DFT results

According to DFT-PBEsol, Ca2CoAlO6 (C2/m) (on the lattice of Ca2IrAlO6) has a total magnetic moment per atom of 0.20 Bohr magnetons per atom.
According to PET-OMAD-S (machine-learned potential), TiNbGa2As2 (P4mm, #99) has an E_f of -0.51 eV atom⁻¹.
At the DFT-PBEsol level, ZrNbCN (Pmma, #51) (biaxially strained by +0.5% in the (001) plane) shows an atomic volume of 11.5 Å3/atom.
At the PET-OMat-S (machine-learned potential) level, SiSn (P6_3mc, #186) shows an atomic volume of 28.0 Å3/atom.
According to DFT (LDA), Mg6MnAs2 (P-62m, #189) (uniaxially strained by -1.5% along [0001]) has a DOS near E_F (about ±0.2 eV) of 0.664 states/eV per atom, a DOS spin polarization near E_F of -50.41 % and a highest spin moment of any atom of 3.221 μ_B.
At the PBEsol+DMFT level, Pd3Co2In2 (C2/m, #12) (biaxially strained by +1.5% in the (100) plane) shows a largest long-lived d-shell local moment in the paramagnetic state of 1.335 μ_B, a largest instantaneous d-shell moment m_inst of 1.764 μ_B and a quasiparticle mass enhancement of 3.871.
According to rVV10, C3HITe3 (P2_1/c, #14) (4 GPa) has an atomic volume of 21.3 Å3/atom.
At the MS-B86bl level, BaP2O4H4 (Ccce, #68) (uniaxially strained by +1% along [001]) shows an electron effective mass m* of 0.73 m0.
At the hybrid DFT (HSE06) level, Cu5Ge (R32, #155) (uniaxially strained by +0.75% along [11-20]) shows an atomic volume of 12.4 Å3/atom.
At the DFT (LDA) level, LaCoZn3 (Pm-3m) (at 10 GPa) shows a total magnetic moment per atom of 0.00 Bohr magnetons per atom.
At the DFT-PBEsol level, CoAu7Si2 (I4/mmm, #139) (fixed CoPt7Si2 cell) (remark: doubtful) shows a DOS near E_F (about ±0.2 eV) of 0.761 states/eV per atom and a DOS spin polarization near E_F of -57.68 %.
According to DFT (r2SCAN), Ti2CoSb (P2_1/m, #11) has an E_f of -0.39 eV atom⁻¹.